CuMg$_{23}$Mo$_{7}$ReN$_{32}$ (space group Cm) | r2SCANh | ΔE$_{f}$ -0.93 eV per atom
calcium metagermanate perovskite (space group Pnma) | r2SCANh | ΔE$_{f}$ -2.48 eV per atom; vs experimental value: CaGeO3 (triclinic, P-1): formation enthalpy = -1285.3 kJ/mol (298 K)
Be$_{13}$Se$_{15}$ (space group Cm) | r2SCAN+rVV10 | ΔE$_{f}$ -0.83 eV per atom
Mg$_{8}$Ni$_{7}$Ru$_{2}$Rh$_{7}$In$_{8}$ (space group P$\bar{4}$m2) | r²SCAN | ΔE$_{f}$ -0.34 eV per atom
HgCd3 (space group P-3m1) | r2SCAN+rVV10 | ΔE$_{f}$ 0.02 eV per atom; vs experimental value: HgCd3 (phase not stated): formation enthalpy = -0.74 kcal/mol
Na$_{2}$CaSi$_{3}$B$_{3}$ (space group P6$_{3}$/mcm) | r²SCAN | ΔE$_{f}$ -0.18 eV per atom
YNi$_{4}$Ge (space group Cccm) | r²SCAN | ΔE$_{f}$ -0.46 eV per atom
CuPS$_{3}$ (space group P4$_{2}$/mnm) | r2SCAN+rVV10 | ΔE$_{f}$ -0.13 eV per atom